{"formula": "amorphous SiO₂ surface with an OH density of 4.1 nm⁻²", "case": "reaction O-H* + HfCl4 → O-HfCl3* + HCl at a full inhibitor layer of dichlorodimethylsilane (bound by SiMe2Cl2 + H* → SiC2H6Cl* + HCl; 2.8 per nm²), less one molecule per cell,, 1.45 nm² supercell, gas pressure 10 Pa", "xc": "transition-state theory on optB88-vdW//r2SCAN+rVV10", "remark": "not checked against measurements; one patch of a glass that a learned potential made; the slab has a lower form; with estimated vibrations", "Arrhenius activation energy at 250 °C, relative to the adsorbed state [eV]": 0.65, "log10 k_fwd (k_fwd in s⁻¹, adsorbed reactant) at 250 °C": 6.8, "log10 of the backward rate constant (s⁻¹) at 250 °C": 11.6, "log10 of the reaction probability at 250 °C": -1.6}
{"formula": "gas-phase dissociation Hf(NMe2)3(OiPr) → Hf(NMe2)3 + OiPr", "xc": "r2SCAN-D4//ωB97X-D3(BJ)", "remark": "not checked against measurements", "bond strength (BDE, 0 K) [eV]": 5.14}